Simulation summary

According to binary-encounter-Bethe (BEB) theory on G0W0 levels//ωB97X-D3(BJ), gaseous Rh(allyl) (name: (allyl)rhodium) (remark: not checked against measurements) has an electron collisional ionisation rate coefficient in a Maxwellian plasma with kT_e = 2 eV of 1.9e-15 m³/s, an electron collisional ionisation rate coefficient in a Maxwellian plasma with kT_e = 3 eV of 9.2e-15 m³/s, an electron collisional ionisation rate coefficient in a Maxwellian plasma with kT_e = 5 eV of 4e-14 m³/s and an electron collisional ionisation rate coefficient in a Maxwellian plasma with kT_e = 10 eV of 1.6e-13 m³/s. According to B3LYP-D4/C-PCM with no outer waters, aqueous [VOF(OH)3]²⁻ (distorted square pyramidal, doublet) has a bond distance R(V–F) of 1.948 angstrom, a V–oxo bond length of 1.640 angstrom, a shortest vanadium–hydroxide bond length of 1.938 angstrom and a longest V–OH bond of 1.952 angstrom. According to r²SCAN+rVV10//rev-vdW-DF2, the reaction Si3H8* → SiH3SiH2* + SiH3* on Si-terminated Mo3Si(110) precovered with 14.8 F per nm² (1.35 nm² cell) (remark: the same calculation in rev-vdW-DF2 missed its lab check on clean surfaces' barriers; the layer has a lower arrangement that the search missed; the surface itself rearranges; counts from the reactant's rearranged layer; the top may be too high, as its layer is in a higher form than the reactant's; may include a further rebuilding of the surface; the barrier may be too low, as DFT didn't follow the whole path; an earlier saddle may be higher) has an E_TS − E(gas-phase reactant) of 2.56 eV. At the DLPNO-CCSD(T)/CBS//B3LYP-D4 plus ωB97M-V/SMD solvation level, H3PO4 + HfF3(NH2) → NH3 + P(O)(OH)2(OHfF3) (in water) (undissociated solutes at 1 mol L⁻¹ in pure water, no explicit solvent molecules) (remark: checked against only a few measurements) shows a G(products) − G(reactants) at 25 °C of -84.9 kJ mol⁻¹.